First-principles data

Q: What does PBEsol give for Sb at the S position (next to 1 Hg and 3 Zn) in Cd2HgZn3S6 [P3m1] (1 in 18)?
A: The substitutional energy is 2.40 eV.

Task: estimate the r2SCAN+D3(BJ)-ATM result for S substituting for P (6-fold site) in KZn4P3 [R-3m] (1 in 12).
Answer: substitutional energy -0.18 eV

Q: What does HSE06 give for Ag at the Pt position (site 2 of 3) in Ca2Pt4ZnSi3 [P-4m2] (1 in 16) (remark: doubtful: it includes the strain energy of another functional's geometry)?
A: The substitutional energy is 1.83 eV.

Task: estimate the r2SCAN+D3(BJ)-ATM result for S at the As position (next to 1 Al and 3 Ga) in Ga2Al2AsSb3 [Pm] (1 in 4) (remark: doubtful).
Answer: substitutional energy 0.24 eV

Q: What does r2SCAN+D3(BJ) give for W at the Ag position in AgNCO [P2_1/m] (1 in 8) (remark: doubtful)?
A: The substitutional energy is 3.98 eV.

Task: estimate the r2SCAN result for Sb at the Au position in Nb3Au2 [I4/mmm] (1 in 10).
Answer: substitutional energy 0.56 eV

Task: estimate the mBEEF result for Mn at the Ti position in alpha-PbO2-type TiO2 (1 in 8) (remark: doubtful: it includes the strain energy of another functional's geometry).
Answer: substitutional energy 4.08 eV

Task: estimate the LDA result for In at the Mo position in TaWMo2Se8 [Imm2] (1 in 4) (remark: doubtful: it includes the strain energy of another functional's geometry).
Answer: substitutional energy 4.14 eV

Task: estimate the r2SCAN result for Si at the O position in ilmenite CdSnO3 (1 in 24).
Answer: substitutional energy 5.96 eV

Q: What does MACE-MPA-0 (machine-learned potential) give for Cr at the Pd position in L12 PdCu3 [Pm-3m] (1 in 8)?
A: The substitutional energy is 1.37 eV.

Task: estimate the HSE06 result for Co at the Rh position in La7Rh3 [P6_3mc] (1 in 12) (remark: doubtful: it includes the strain energy of another functional's geometry).
Answer: substitutional energy 2.50 eV

Task: estimate the r2SCAN+SOC result for Cd at the Pt position (site 1 of 2) in Ni3Ti-type TiPt3 (1 in 24).
Answer: substitutional energy 1.24 eV

Task: estimate the MS-PBEl result for Si substituting for Ga (7-fold site) in Ba4Ga2O [P21/m] (1 in 8) (remark: doubtful: it includes the strain energy of another functional's geometry).
Answer: substitutional energy 0.09 eV

Q: What does r2SCAN give for Ir at the vanadium position in alpha-V2O5 [Pmmn] (1 in 8)?
A: The substitutional energy is 6.98 eV.

Task: estimate the r2SCAN result for Sr at the Ca position in Ca2PtZn3Ga4 [P-4m2] (1 in 8).
Answer: substitutional energy 0.01 eV

Task: estimate the PET-OMAD-S (machine-learned potential) result for Ti at the Ta position in TaRhNiZn [I-4m2] (1 in 8).
Answer: substitutional energy -0.68 eV

Task: estimate the HSE06 result for Sr substituting for W in W2B [I4/mcm] (1 in 16).
Answer: substitutional energy 6.23 eV

Task: estimate the PET-OMat-S (machine-learned potential) result for Ge at the Co position in D019 MoCo3 (1 in 18).
Answer: substitutional energy 0.24 eV

Q: What does r2SCAN+SOC give for Ge at the Sb position in SrCu2SnSb2 [P-3m1] (1 in 8)?
A: The substitutional energy is 0.53 eV.

Task: estimate the rSCAN result for W at the Nb position in NbV2 [Fd-3m] (1 in 8) (remark: doubtful: it includes the strain energy of another functional's geometry).
Answer: substitutional energy -0.08 eV

Task: estimate the HSE06+D3(BJ) result for N at the S position (site 4 of 4) in TaWV2S8 [P-6m2] (1 in 24) (remark: doubtful: the run may have ended in a false, metastable or unconverged electronic or spin state).
Answer: substitutional energy 2.50 eV

Task: estimate the r2SCAN result for Sn substituting for Ge in Ti4GeN2 [Cmcm] (1 in 6).
Answer: substitutional energy 1.56 eV

Q: What does HSE06 give for As at the Ge position in Zr4NiGe [I422] (1 in 4) (remark: doubtful: it includes the strain energy of another functional's geometry)?
A: The substitutional energy is -1.05 eV.

Task: estimate the SCAN+rVV10 result for Sn substituting for Pb (site 2 of 2) in Pb4CdTe5 [C2/m] (1 in 12) (remark: doubtful: it includes the strain energy of another functional's geometry).
Answer: substitutional energy 0.34 eV